First-principles data

[DFT-PBEsol] BeHg3S2Se2 [R3m]: formation enthalpy = -0.3 eV atom⁻¹
[OFR2] Hf4SnSe6Te4 [P3m1] (remark: doubtful: it includes the strain energy of another functional's geometry): formation enthalpy = -1.0 eV atom⁻¹
[rev-vdW-DF2] Sn2Sb2Te5 [P-3m1]: formation enthalpy = -0.2 eV atom⁻¹
[DFT-r2SCAN] IrRu4Ag3 [P3m1] (remark: doubtful: it includes the strain energy of another functional's geometry): formation enthalpy = 0.1 eV atom⁻¹
[DFT-PBEsol] Zn3Cd3Se5Te [C2/m]: formation enthalpy = -0.4 eV atom⁻¹
[DFT-PBEsol] Pd3Ge [P63/mmc]: formation enthalpy = -0.4 eV atom⁻¹
[MACE-MPA-0 (machine-learned potential)] Mn2Fe2Pt3 [Imm2]: formation enthalpy = -0.1 eV atom⁻¹
[DFT-PBEsol] Ti2MoIr2CoAl2 [P-4m2]: formation enthalpy = -0.7 eV atom⁻¹
[PET-OMAD-S (machine-learned potential)] La4As2SbBi [P2/m]: formation enthalpy = -1.2 eV atom⁻¹
[DFT-r2SCAN] HgMg2Te3 [Imm2]: formation enthalpy = -0.8 eV atom⁻¹
[SevenNet-0 (machine-learned potential)] CaLa2Se3 [P-3m1]: formation enthalpy = -2.0 eV atom⁻¹
[GAM] ordered Hg0.8Zn0.2Se0.4Te0.6 [R3m]: formation enthalpy = -0.1 eV atom⁻¹